DFT results

We ran RPBE ΔSCF on r2SCAN+rVV10 geometries on a surface Ru atom (bonded to 9 Ru, and to Hf of the adsorbate; level with the adsorbate-free surface's top heavy atom) beside intact adsorbed HfI4 on bare Ru(0001) (coverage 0.99 per nm²) (remark: its lab check passed, but had no case like this; partly dissociated, with a bond stretched by over 18%) and found that its Ru 3d5/2 core-level binding energy (CLBE, Fermi-level reference, aligned to one measured peak) is 279.48 eV and its Ru 3d5/2 binding energy shift relative to the substrate peak is -0.52 eV.